Simulation summary

## orthorhombic Hf2TiN3 in Immm, (001) biaxial strain, ε = +1.6%
GGA-PBEsol results
density of states within about 0.2 eV of the Fermi level: 0.388 states/eV per atom

## Al3Ni2 in P4/mmm, on the lattice of Fe3Ni2
GGA-PBE results
remark: doubtful
density of states within about 0.2 eV of the Fermi level: 0.384 states/eV per atom

## rhombohedral Sn3Ge7 in R3m, (0001) biaxial strain, ε = +0.75%
GGA-PBE results
density of states within about 0.2 eV of the Fermi level: 0.118 states/eV per atom
energy relative to the unstrained cell: 0.929 meV/atom
mean in-plane stress, positive in tension: 0.777 GPa

## orthorhombic NbW2 in Fmmm
rev-vdW-DF2 results
density of states within about 0.2 eV of the Fermi level: 0.453 states/eV per atom
mean Fermi velocity: 8.164 10⁵ m/s

## cubic FeSi in P213, at the lattice parameters of OsSi
r²SCAN results
density of states within about 0.2 eV of the Fermi level: 0.769 states/eV per atom
spin polarisation near the Fermi level: -44.56 %
largest spin moment on one atom: 2.022 μB

## alpha-Sn
MS2 results
density of states within about 0.2 eV of the Fermi level: 0.040 states/eV per atom

## Ni2CuSn in Fm-3m
GGA-PBE results
density of states within about 0.2 eV of the Fermi level: 0.570 states/eV per atom
mean Fermi velocity: 5.977 10⁵ m/s

## tetragonal Hf2N in P42/mnm, +3% strain along the [001] axis, no transverse cell relaxation
WC results
density of states within about 0.2 eV of the Fermi level: 0.451 states/eV per atom

## orthorhombic InAlAsSb in Pmm2, 2 GPa
rSCAN results
density of states within about 0.2 eV of the Fermi level: 0.359 states/eV per atom

## InGaTlSb3 in Imm2
r²SCAN results
remark: doubtful
density of states within about 0.2 eV of the Fermi level: 0.015 states/eV per atom

## tetragonal TiNbCo6 in P4/mmm
PW91 results
density of states within about 0.2 eV of the Fermi level: 1.028 states/eV per atom

## rock-salt GeC in Fm-3m
GFN1-xTB (tight binding) results
density of states within about 0.2 eV of the Fermi level: 0.478 states/eV per atom
mean Fermi velocity: 5.483 10⁵ m/s

## hexagonal TaMoS2Te2 in P-6m2
revTPSS results
density of states within about 0.2 eV of the Fermi level: 0.575 states/eV per atom

## monoclinic CoPdNi2 in C2/m, uniaxial strain ∥ [100]: -1%
GGA-PBEsol results
density of states within about 0.2 eV of the Fermi level: 1.191 states/eV per atom
mean Fermi velocity: 2.652 10⁵ m/s
spin polarisation near the Fermi level: -74.37 %
largest spin moment on one atom: 1.809 μB
energy relative to the unstrained cell: 1.160 meV/atom
uniaxial stress, positive in tension: -3.094 GPa

## orthorhombic AgCaAlAs2 in Pmmm
r²SCAN results
density of states within about 0.2 eV of the Fermi level: 0.304 states/eV per atom

## tetragonal Fe2CoNi in P4/mmm
GGA-PBE results
density of states within about 0.2 eV of the Fermi level: 1.161 states/eV per atom
largest spin moment on one atom: 2.774 μB